DFT results

Within rev-vdW-DF2, Sc2SeTe2 (R3m) (remark: doubtful: the gap is so narrow that the bands may be inverted) is found to have a CBM effective mass of 0.48 m0.
Within GGA-PBEsol, MgCaSrPAs (Cmc21) ((100) biaxial strain, ε = +2.4%) is found to have a CBM effective mass of 0.34 m0.
CuAgCs2Te2 (P-6m2) was studied in mBEEF, where its CBM effective mass equals 0.11 m0.
Ga3In2P5 (Cm) (uniaxial strain ∥ [010]: +1.2%) was studied in r²SCAN, where its CBM effective mass equals 0.11 m0.